At the HSE06 (on a learned potential's structures, which DFT didn't relax again where its forces were small, with any size correction from that potential's own relaxations, and in HSE06's lattice) level, In$_{2}$NiO$_{4}$ (space group Imma) shows a HSE06 migration barrier of interstitial Cu along the lowest-energy path of 0.519 eV.